First-principles data

## AlClI3 adspecies on the Al termination of CuAl2(001) (theta phase)
RPBE//rev-vdW-DF2 results
remark: the same calculation in rev-vdW-DF2 missed its lab check; an adsorbate has partly split; some starts fell apart, so it may be short-lived
reaction energy to form it from solid aluminum and gaseous HCl, HI and H2: -4.96 eV

## MoBr on Mo(110) with 23.2 preadsorbed B atoms per nm², slab area 1.12 × 10⁻¹⁴ cm² per cell
optB88-vdW//rev-vdW-DF2 results
remark: the same calculation in rev-vdW-DF2 missed its lab check on clean surfaces
formation energy referenced to solid Mo and gas-phase HBr and H2: -3.06 eV

## F on O's site in amorphous InGaZnO4 (cooled at 3 K/ps), at an O site originally bonded to Ga at 1.88 Å, Zn at 2.02 Å, Zn at 2.10 Å, In at 2.29 Å, Fermi level at the conduction band minimum, against ½F2 and ½O2
r2SCAN meta-GGA results
remark: a learned potential made the glass; not checked against measurements; one site in one model; in a larger cell the conduction band may take its electrons; the ion has left its site, so it's more like an interstitial near a neutral vacancy
formation energy of the defect in the -1 charge state: 0.78 eV

## CH2CH* on CH-precovered Ir(111), 7.8 CH nm⁻², slab area 1.03 × 10⁻¹⁴ cm² per cell
RPBE//rev-vdW-DF2 results
remark: the same calculation in rev-vdW-DF2 missed its lab check on clean surfaces
ΔEf [CH4(g)/H2(g) reference]: 2.71 eV

## CCCCC adsorbed on Si-terminated MnP-type RhSi(011) (axes b < a < c)
r²SCAN+rVV10//rev-vdW-DF2 results
remark: the same calculation in rev-vdW-DF2 missed its lab check
ΔEf [CH4(g)/H2(g) reference]: 11.11 eV

## fluorine-on-oxygen substitutional defect in amorphous indium-gallium-zinc oxide (In:Ga:Zn molar ratio of 1:1:2), at an O site with original bond lengths of 1.80 and 1.88 Å (Ga–O) and 1.96 Å (Zn–O), EF at the CBM, relative to ½F2 and ½O2
HSE06 hybrid DFT results
remark: a learned potential made the glass; not checked against measurements; one site in one model
formation energy of the defect in the +1 charge state: -0.05 eV
formation energy of the defect in the -1 charge state: 0.86 eV

## Rh(Me-amd) adsorbed on Rh(111), Me-amd: N,N'-dimethylacetamidinate
RPBE//rev-vdW-DF2 results
remark: the same calculation in rev-vdW-DF2 missed its lab check
reaction energy to form it from solid rhodium and gaseous CH4, NH3 and H2: 6.65 eV

## CHCCH* on Si-terminated CoSi2(111) precovered with 16.1 Si*/nm², slab area 1.12 × 10⁻¹⁴ cm² per cell
optB88-vdW//rev-vdW-DF2 results
remark: the same calculation in rev-vdW-DF2 missed its lab check on clean surfaces
ΔEf [CH4(g)/H2(g) reference]: 4.35 eV
E_ads − E_ads(clean surface), positive if weaker: 0.08 eV

## CHC(O)O adsorbate on Ru(10-11)
RPBE//rev-vdW-DF2 results
remark: the same calculation in rev-vdW-DF2 missed its lab check
formation energy referenced to gas-phase CH4, H2O and H2: 3.26 eV

## nitrogen-on-oxygen substitutional defect in amorphous indium-gallium-zinc oxide (In:Ga:Zn molar ratio of 2:1:1), EF at the CB minimum, chemical potentials set to half the N2 and O2 energies, oxygen site previously 1.79 Å from Ga, 1.93 Å from Zn and 2.08 Å from In
HSE06 hybrid DFT results
remark: a learned potential made the glass; not checked against measurements, and a related check on crystals missed; a single hole may be bound too weakly; one site in one model
formation energy of the defect in the 0 charge state: 4.67 eV

## cyclo[CCCCHCH](ads) on IrAl(110), Al/Ir-terminated
r²SCAN+rVV10//rev-vdW-DF2 results
remark: the same calculation in rev-vdW-DF2 missed its lab check
ΔEf [CH4(g)/H2(g) reference]: 8.59 eV

## Mo(HBr)(NH)/β-Mo2N(001) (mixed Mo/N termination)
optB88-vdW//rev-vdW-DF2 results
remark: the same calculation in rev-vdW-DF2 missed its lab check
reaction energy to form it from solid molybdenum and gaseous HBr, NH3 and H2: 0.21 eV

## SiH2Cl on a C54 TiSi2(131) surface terminated by both Si and Ti atoms (indexed with a < b < c)
optB88-vdW//rev-vdW-DF2 results
remark: the same calculation in rev-vdW-DF2 missed its lab check
formation energy referenced to gas-phase SiH4, HCl and H2: -2.28 eV

## CHCHC(CHC)CHC adsorbate on Ni(111)
RPBE//rev-vdW-DF2 results
remark: the same calculation in rev-vdW-DF2 missed its lab check
ΔEf [CH4(g)/H2(g) reference]: 10.81 eV

## cyclo[C(CHCH2)CHCHCHCH] on Ni-terminated δ-Ni2Si(100) (axes b < a < c)
rev-vdW-DF2 results
remark: this method missed its lab check
ΔEf [CH4(g)/H2(g) reference]: 6.02 eV

## F on O's site in amorphous In-Zn oxide (In:Zn = 1:3), at an O site originally bonded to Zn at 1.95 Å, Zn at 2.00 Å, Zn at 2.03 Å, In at 2.05 Å, Fermi level at the conduction band minimum, against ½F2 and ½O2
HSE06 hybrid DFT results
remark: a learned potential made the glass; not checked against measurements; one site in one model; includes a lasting rearrangement of the glass
formation energy of the defect in the -1 charge state: 2.05 eV